Ga6N2P3As (P3m1), neutral Ga vacancy (next to 3 N and 1 P), 48-atom cell, from the pure elements | DFT (PBEsol) (remark: doubtful) | E_f: 3.8 eV